{"compound": "Fe2Sb", "space_group": "No. 129", "method": "WC", "N(E) within ~0.2 eV of E_F [states/eV per atom]": 0.841, "DOS spin polarization near E_F [%]": -30.62, "highest spin magnetic moment among all atomic sites [μ_B]": 2.454}
{"compound": "WMo3S6Se2", "space_group": "No. 8", "method": "PET-OMAD-S+D3(BJ) (machine-learned potential)", "lowest zone-center optical phonon frequency (negative if imaginary) [cm⁻¹]": 33.52}
{"compound": "YCl3", "space_group": "P63/m", "system": "at 2 GPa", "method": "GGA-PBEsol", "electron band mass [m_0]": 0.98}
{"compound": "In3Ge", "space_group": "Fm-3m", "method": "GGA-PBE", "remark": "doubtful: the k-mesh, or the interpolation on it, may be too coarse", "N(E) within ~0.2 eV of E_F [states/eV per atom]": 0.383, "average v_F [10⁵ m/s]": 12.03}